| Compound | System | Theory | Remark | Result |
|---|---|---|---|---|
| Si(100)-(2×1), with one H on each dimer atom | C atom (in C13H17HfO; bonded to 3 H and O) of the adsorbed product of the step Si-H* + Hf(MeCp)2Me(OMe) → Si-Hf(MeCp)2(OMe)* + CH4, coverage 0.85 per nm² | r²SCAN ΔSCF on r²SCAN+rVV10 geometries | not checked against measurements; the product may have lower forms | core-level C 1s binding-energy shift (relative to C bonded to 3 H and O in gaseous Hf(MeCp)2Me(OMe)) -0.36 eV; initial-state part of the C 1s shift (relative to C bonded to 3 H and O in gaseous Hf(MeCp)2Me(OMe)) 0.90 eV; final-state (screening) part of the C 1s shift (relative to C bonded to 3 H and O in gaseous Hf(MeCp)2Me(OMe)) -1.26 eV |
| bare Mo(110) | C atom (bonded to 2 O and C, and to Mo of the surface) of intact adsorbed EtCOOH, coverage 0.89 per nm² | RPBE ΔSCF on r²SCAN+rVV10 geometries | not checked against measurements | binding-energy shift of the C 1s photoelectron peak, vacuum-referenced by adding the adsorbate-free surface's work function, relative to C attached to 2 O and one C in gas-phase propanoic acid -3.74 eV |
| adsorbate-free Ru (0001) facet | C atom (in C10H24N3W; bonded to N and 3 C; one of 2 alike) of reacted W(NtBu)2(NMe2)2 (split into C10H24N3W (on Ru) and C2H6N (on Ru)), adsorption density 0.63 nm⁻² | RPBE ΔSCF on r²SCAN+rVV10 geometries | not checked against measurements; other products may be lower | core-level C 1s binding-energy shift (relative to C bonded to N and 3 C in gaseous W(NtBu)2(NMe2)2, after adding the adsorbate-free surface's work function) -0.15 eV |
| amorphous SiO$_{2}$ with 4.1 OH groups/nm² | C atom (in a molecule with no bond to the surface; bonded to H and 2 C; one of 5 alike) of intact adsorbed benzaldehyde, adsorption density 0.69 nm⁻² | HSE06 ΔSCF on r²SCAN+rVV10 geometries | not checked against measurements; one small patch, and a learned potential made the glass; the surface is metastable, as it has a lower form; at best metastable, as a reacted form is lower | core-level C 1s binding-energy shift (relative to C bonded to H and 2 C in gaseous benzaldehyde, 1.39 and 1.39 Å from its heavy neighbours) -0.53 eV |
| SiO$_{2}$/4H-SiC (polar faces) | C atom (bonded to 4 Si at 1.78 to 1.87 Å; 2.7 Å from the defect's centre; 1.6 Å into the 4H-SiC from the interface at the Si face (0001) of 4H-SiC) at interstitial H (charge -1; 0.6 Å into the amorphous SiO2 from the interface at the Si face (0001) of 4H-SiC) in a stack | r²SCAN ΔSCF on HSE06 geometries | atoms' shifts narrowly missed their lab check; one small model of the interface | C 1s BE shift (reference: mean peak position inside defect-free 4H-SiC) -1.27 eV |
| bare AlN(10-10) | C atom (in C2H6N; bonded to 3 H and N; one of 2 alike) of reacted SiH(NMe2)3 (split into C4H13N2Si (on Al and N) and C2H6N (on Al)), coverage 1.08 per nm² | r²SCAN ΔSCF on r²SCAN+rVV10 geometries | not checked against measurements; other products may be lower | C 1s core-level shift (CLS) referenced to C with 3 H and one N as bonded neighbors in the free tris(dimethylamino)silane (3DMAS) molecule -0.98 eV; initial-state C 1s binding-energy shift vs. C bound to 3 H and N in gas-phase tris(dimethylamino)silane (TDMAS) 0.40 eV; final-state (screening) part of the C 1s shift (relative to C bonded to 3 H and N in gaseous SiH(NMe2)3) -1.38 eV |
| bare RuAl (110) substrate | C atom (bonded to 3 H and In, and to Ru of the surface; one of 2 alike) of intact adsorbed InMe3, adsorption density 1.00 nm⁻² | RPBE ΔSCF on r²SCAN+rVV10 geometries | not checked against measurements; at best metastable, as a reacted form is lower | chemical shift ΔE$_{b}$ of the C 1s core level, vacuum-referenced by adding the adsorbate-free surface's work function, relative to C bound to 3 H and In in an isolated In(CH3)3 molecule -1.36 eV |
| β-Si$_{3}$N$_{4}$(0001) termination carrying 6.0 NH$_{2}$ + 6.0 NH per nm² | C atom (in C3H9AlNO; bonded to H, O and 2 C) of the adsorbed product of the step N-AlMe(OiPr)* + NH3 → N-Al(NH2)(OiPr)* + CH4 (earlier: AlMe2(OiPr) monomer binds at N-H and loses Me as CH4), adsorption density 0.67 nm⁻² | r²SCAN ΔSCF on r²SCAN+rVV10 geometries | not checked against measurements; the product may have lower forms | C 1s XPS chemical shift vs. C bonded to H, O and 2 C in gaseous dimethylaluminium isopropoxide -1.51 eV; initial-state part of the C 1s shift (relative to C bonded to H, O and 2 C in gaseous AlMe2(OiPr)) -0.48 eV; final-state (screening) part of the C 1s shift (relative to C bonded to H, O and 2 C in gaseous AlMe2(OiPr)) -1.03 eV |
| adsorbate-free Rh (111) facet | C atom (in C4H4S; bonded to H and 2 C, and to Rh of the surface; one of 2 alike) of reacted thiophene (rearranged), adsorption density 1.01 nm⁻² | PBEsol ΔSCF on r²SCAN+rVV10 geometries | not checked against measurements; other products may be lower | core-level C 1s binding-energy shift (relative to C bonded to H and 2 C in gaseous thiophene, after adding the adsorbate-free surface's work function) -1.01 eV |
| bare wurtzite ZnO(10-10) | C atom (in C2H6N; bonded to 3 H and N; one of 4 alike) of the adsorbed product of the step Hf(NMe2)3* → Hf(NMe2)2* + NMe2* (earlier: Hf(NMe2)4 dissociates at its bond to NMe2), coverage 0.75 per nm² | r²SCAN ΔSCF on r²SCAN+rVV10 geometries | not checked against measurements; the product may have lower forms | C 1s BE shift from C attached to 3 H and one N in TDMAHf vapor -0.35 eV; initial-state contribution to the C 1s core-level shift relative to C bonded to 3 H and N in gas-phase Hf(NMe2)4 0.94 eV; final-state contribution to the C 1s binding energy shift relative to C bonded to 3 H and N in gas-phase Hf(NMe2)4 -1.29 eV |
| adsorbate-free W (110) facet | C atom (in C5MoO5; bonded to O and Mo, and to 3 W of the surface; C-O 1.31 Å, C-Mo 2.17 Å, C-surface W 2.20 to 2.32 Å) of the adsorbed product of the step Mo(CO)6 → Mo(CO)5* + CO*, adsorption density 0.88 nm⁻² | r²SCAN ΔSCF on r²SCAN+rVV10 geometries | not checked against measurements; the product may have lower forms | chemical shift ΔE$_{b}$ of the C 1s photoelectron line after adding the work function of the surface without adsorbates, taking C attached to O and Mo in gas-phase Mo hexacarbonyl as zero -3.91 eV; initial-state part of the C 1s shift (relative to C bonded to O and Mo in gaseous hexacarbonylmolybdenum, after adding the adsorbate-free surface's work function) -0.45 eV; final-state (screening) part of the C 1s shift (relative to C bonded to O and Mo in gaseous hexacarbonylmolybdenum, after adding the adsorbate-free surface's work function) -3.46 eV |
| amorphous Al$_{2}$O$_{3}$ with a surface fluorine density of 7.2 nm⁻² | C atom (bonded to 3 H and C) of intact adsorbed EtSH, adsorption density 0.90 nm⁻² | PBEsol ΔSCF on r²SCAN+rVV10 geometries | not checked against measurements; one small patch, and a learned potential made the glass; the surface is metastable, as it has a lower form; a bond of the surface opens | ΔE$_{B}$(C 1s) relative to C bonded to 3 H and C in C2H5SH(g) 0.29 eV |